Calculated properties

Formula	Symmetry	System	Method	Remark	Result
B2 NiGa	Pm-3m	-	r2SCAN	-	ωp 7.4 eV; ⟨v_F²⟩^(1/2) 0.79 ×10⁶ m/s; DOS at EF summed over both spin channels 0.40 per eV per atom; dimensionless electron–phonon coupling (EPC) strength λ 0.48; λtr 0.57; phonon energy at which the cumulative transport electron-phonon coupling reaches half its total 12 meV
Sr2VO4	#14	-	r2SCAN+U	-	average phonon frequency of the Sr atoms 134 1/cm; average phonon frequency of the V atoms 342 1/cm; average phonon frequency of the O atoms 373 1/cm
Ca2MgP2	#36	-	r2SCAN	signs depend on the cell's orientation	electronic contribution to the electro-optic coefficient r23 0.64 pm/V; electronic contribution to the electro-optic coefficient r42 0.64 pm/V; electronic contribution to the electro-optic coefficient r13 -0.20 pm/V; electronic contribution to the electro-optic coefficient r33 0.14 pm/V; electronic contribution to the electro-optic coefficient r51 -0.21 pm/V
Sr4Cu2O7	P21/c	-	r2SCAN	-	strongest IR peak position 501 1/cm; intensity of the strongest infrared line 1904 km/mol; sum of infrared (IR) band intensities 7116 km/mol; wavenumber of the highest-lying longitudinal polar phonon 700 1/cm
Ba2YGaTe5	#36	at 300 K	r2SCAN+rVV10	-	median mean free path of heat-carrying phonons 23 nm; median vg of heat-carrying phonons 1.4 km/s; median τph (heat carriers) 14 ps
MnB2S4O16	#14	-	r2SCAN+U and HSE06	-	total (electronic + ionic) dielectric constant 5
antiperovskite Ca3BiN	Pm-3m	-	HSE06 + SOC	-	thermoelectric power of the undoped crystal at 300 K 325 μV K⁻¹; thermoelectric power of the undoped crystal at 600 K 166 μV K⁻¹; thermoelectric power of the undoped crystal at 900 K 104 μV K⁻¹
K2Mg(CO3)2 (potassium magnesium carbonate)	#166	at 300 K	r2SCAN	-	upper cut-off frequency enclosing 50% of the integrated spectral thermal conductivity κ(ω) 75 1/cm; upper cut-off frequency enclosing 90% of the integrated spectral thermal conductivity κ(ω) 209 1/cm
GeAsTe3	#162	-	r2SCAN+rVV10	-	vib. free energy (50 K) 19 meV atom⁻¹; vib. free energy (100 K) 12 meV atom⁻¹; vib. free energy (200 K) -18 meV atom⁻¹; vib. free energy (298 K) -59 meV atom⁻¹; vib. free energy (600 K) -229 meV atom⁻¹; vib. free energy (1000 K) -514 meV atom⁻¹
Sb3AsSe6	P21/m	-	r2SCAN and r2SCAN+rVV10	-	electronic part of the relative permittivity (εel) 16.9; ionic contribution to the dielectric constant 34.2; index of refraction 4.11; birefringence magnitude 1.244; sub-bandgap reflectance 0.370; electronic contribution to the polarizability 56.1 Å³ per formula unit
LaSbO4 (lanthanum orthoantimonate)	#14	-	r2SCAN	-	upper limit of the phonon spectrum 718 1/cm; highest Γ-point LO phonon wavenumber 718 1/cm; average phonon frequency ⟨ω⟩ 346 1/cm; TD derived from the average phonon frequency 663 K; largest phonon DOS gap 8 1/cm; energy of zero-point lattice vibrations 64.3 meV atom⁻¹
SrRh2(SeO3)4	P2/m	-	HSE06	-	electronic part of the relative permittivity (εel) 4.11; index of refraction 2.03; birefringence magnitude 0.145; sub-bandgap reflectance 0.115; electronic contribution to the polarizability 32.2 Å³ per formula unit